DFT results

When a C atom (bonded to H and 2 C; one of 3 alike) of intact adsorbed MgCp2 on monoclinic HfO2(-111) fluorinated to 18.3 F atoms/nm² (0.76 nm⁻² coverage) is calculated with PBEsol ΔSCF on r2SCAN+rVV10 geometries (remark: its lab check passed, but had no case like this; the surface is metastable, as it has a lower form; partly dissociated, with a bond stretched by over 18%; a bond of the surface opens; less sure, as electrons probably drifted into a level that the hole pulls down), the core-level C 1s binding energy (from the vacuum level of the adsorbate-free surface, calibrated to one measured line) is 290.98 eV.

We ran HSE06 ΔSCF on r2SCAN+rVV10 geometries on a C atom (in C4H10AlO4; bonded to 3 H and C; one of 2 alike) of the adsorbed product of the step O-AlMe(OiPr)* + O3 → O-Al(OiPr)(OOOMe)* (earlier: AlMe2(OiPr) monomer binds at O-H and loses Me as CH4) on hydroxylated α-Al2O3(0001) surface with 15.3 bridging OH groups per nm² (0.73 nm⁻² coverage) (remark: its lab check passed, but had no case like this; the product may have lower forms) and found that its core-level C 1s binding energy (from the vacuum level of the adsorbate-free surface, calibrated to one measured line) is 288.99 eV.

When a C atom (in C9H24HfN3; bonded to 3 H and C; one of 3 alike) of reacted Hf(NEtMe)4 (split into C9H24HfN3 (on Al and N) and C3H8N (on Al)) on pristine AlN (10-10) facet (0.59 nm⁻² coverage) is calculated with r2SCAN ΔSCF on r2SCAN+rVV10 geometries (remark: its lab check passed, but had no case like this; other products may be lower), the core-level C 1s binding energy (from the vacuum level of the adsorbate-free surface, calibrated to one measured line) is 290.15 eV.

We ran HSE06 ΔSCF on r2SCAN+rVV10 geometries on a C atom (in C6H15O6Si; bonded to 2 H, O and C; one of 2 alike) of the adsorbed product of the step O-Si(OEt)3* + O3 → O-Si(OEt)2(OCHMe-OOOH)* (earlier: Si(OEt)4 binds at O-H and loses OEt as EtOH) on α-cristobalite SiO2(101) surface with 4.9 single silanol groups per nm² (0.61 nm⁻² coverage) (remark: its lab check passed, but had no case like this; the product may have lower forms) and found that its core-level C 1s binding energy (from the vacuum level of the adsorbate-free surface, calibrated to one measured line) is 292.43 eV.

We ran RPBE ΔSCF on r2SCAN+rVV10 geometries on a C atom (bonded to 2 H, C and Si) of intact adsorbed Si(nPr)(OMe)3 on Mo(110) (clean surface) (0.65 nm⁻² coverage) (remark: its lab check passed, but had no case like this; at best metastable, as a reacted form is lower; the hole is probably overscreened in this small cell; a charge-transfer final state, so the main line may lie higher) and found that its core-level C 1s binding energy (from the Fermi level, calibrated to one measured line) is 285.93 eV.

We ran PBEsol ΔSCF on r2SCAN+rVV10 geometries on a C atom (in C12H29N3Ta; bonded to 3 H and C; one of 7 alike) of the adsorbed product of the step O-H* + Ta(NtBu)(NEt2)3 → O-Ta(NtBu)(NEt2)2* + HNEt2 on amorphous InGaZnO4 with 6.9 OH groups/nm² (0.86 nm⁻² coverage) (remark: its lab check passed, but had no case like this; one small patch, and a learned potential made the glass; the surface is metastable, as it has a lower form; the product may have lower forms) and found that its core-level C 1s binding energy (from the vacuum level of the adsorbate-free surface, calibrated to one measured line) is 289.23 eV.

We ran HSE06 ΔSCF on r2SCAN+rVV10 geometries on a C atom (in C4H12N2Sb; bonded to 3 H and N; one of 4 alike) of the adsorbed product of the step N-H* + Sb(NMe2)3 → N-Sb(NMe2)2* + HNMe2 on β-Si3N4(0001) termination carrying 6.0 NH2 + 6.0 NH per nm² (0.67 nm⁻² coverage) (remark: its lab check passed, but had no case like this; the product may have lower forms; less sure, as electrons probably drifted into a level that the hole pulls down) and found that its core-level C 1s binding energy (from the vacuum level of the adsorbate-free surface, calibrated to one measured line) is 289.72 eV.

When a C atom (bonded to H, 2 C and Co; one of 5 alike) of intact adsorbed CoCp(CO)2 on pristine GaN (10-10) facet (1.01 nm⁻² coverage) is calculated with HSE06 ΔSCF on r2SCAN+rVV10 geometries (remark: its lab check passed, but had no case like this), the core-level C 1s binding energy (from the vacuum level of the adsorbate-free surface, calibrated to one measured line) is 290.20 eV.

When a C atom (in C4H10AlO; bonded to H, O and 2 C) of the adsorbed product of the step O-H* + AlMe2(OiPr) → O-AlMe(OiPr)* + CH4 on hydroxylated hexagonal La2O3(0001) with a surface OH concentration of 10.0 × 10¹⁴ cm⁻² (0.83 nm⁻² coverage) is calculated with r2SCAN ΔSCF on r2SCAN+rVV10 geometries (remark: its lab check passed, but had no case like this; one of several forms of this termination; the surface is metastable, as it has a lower form; the product may have lower forms; a little less sure, as it converged slowly), the core-level C 1s binding energy (from the vacuum level of the adsorbate-free surface, calibrated to one measured line) is 290.37 eV.

When a C atom (in C4H10AlO; bonded to H, O and 2 C) of the adsorbed product of the step O-H* + AlMe2(OiPr) → O-AlMe(OiPr)* + CH4 on hydroxylated monoclinic ZrO2(001) surface (7.5 bridging OH/nm²) (0.93 nm⁻² coverage) is calculated with r2SCAN ΔSCF on r2SCAN+rVV10 geometries (remark: its lab check passed, but had no case like this; the product may have lower forms), the core-level C 1s binding energy (from the vacuum level of the adsorbate-free surface, calibrated to one measured line) is 290.96 eV.

We ran HSE06 ΔSCF on r2SCAN+rVV10 geometries on a C atom (in C9H17N2Zr; bonded to H, 2 C and Zr; one of 5 alike) of the adsorbed product of the step O-H* + ZrCp(NMe2)3 → O-Zr(C5H5)(NMe2)2* + HNMe2 on hydroxylated wurtzite ZnO(0001) (5.6 bridging OH/nm²) (0.92 nm⁻² coverage) (remark: its lab check passed, but had no case like this; the slab has an unscreened polarization field; the slab's own field lowers the top's lines by roughly 0.2 eV against the substrate's; the product may have lower forms) and found that its core-level C 1s binding energy (from the vacuum level of the adsorbate-free surface, calibrated to one measured line) is 287.76 eV.

We ran r2SCAN ΔSCF on r2SCAN+rVV10 geometries on a C atom (bonded to 3 C, and to W of the surface) of intact adsorbed Pt(MeCp)Me3 on bare W(110) (coverage 0.88 per nm²) (remark: its lab check passed, but had no case like this; partly dissociated, with a bond stretched by over 18%; at best metastable, as a reacted form is lower) and found that its core-level C 1s binding energy (from the Fermi level, calibrated to one measured line) is 284.60 eV.

When a C atom (bonded to 3 H and C; one of 2 alike) of intact adsorbed AlMe2(OiPr) on pristine MgO (100) facet (0.71 nm⁻² coverage) is calculated with HSE06 ΔSCF on r2SCAN+rVV10 geometries (remark: its lab check passed, but had no case like this), the core-level C 1s binding energy (from the vacuum level of the adsorbate-free surface, calibrated to one measured line) is 289.30 eV.

We ran RPBE ΔSCF on r2SCAN+rVV10 geometries on a C atom (bonded to 3 H and C) of intact adsorbed EtSH on Cu(100) (clean surface) (0.99 nm⁻² coverage) (remark: its lab check passed, but had no case like this; the hole is probably overscreened in this small cell) and found that its core-level C 1s binding energy (from the Fermi level, calibrated to one measured line) is 285.59 eV.

When a C atom (bonded to H and 2 C, and to Ir of the surface; C-C 1.44 to 1.48 Å, C-surface Ir 2.16 Å) of intact adsorbed Ir(acac)3 on Ir(111) (clean surface) (0.63 nm⁻² coverage) is calculated with r2SCAN ΔSCF on r2SCAN+rVV10 geometries (remark: its lab check passed, but had no case like this), the core-level C 1s binding energy (from the Fermi level, calibrated to one measured line) is 284.17 eV.

When a C atom (bonded to O and 2 C, and to Pd of the surface; C-O 1.33 Å, C-C 1.47 to 1.53 Å, C-surface Pd 2.12 Å) of intact adsorbed hexafluoroacetylacetone (enol) on Pd(111) (clean surface) (0.95 nm⁻² coverage) is calculated with r2SCAN ΔSCF on r2SCAN+rVV10 geometries (remark: its lab check passed, but had no case like this), the core-level C 1s binding energy (from the Fermi level, calibrated to one measured line) is 285.61 eV.

When a C atom (bonded to 3 H and C; one of 2 alike) of intact adsorbed acetone on bare cubic TaN(100), distorted (coverage 0.65 per nm²) is calculated with RPBE ΔSCF on r2SCAN+rVV10 geometries (remark: its lab check passed, but had no case like this; the thin slab distorts; the surface is metastable, as it has a lower form; the slab is probably too thin, so it may be 0.4 eV off), the core-level C 1s binding energy (from the Fermi level, calibrated to one measured line) is 284.75 eV.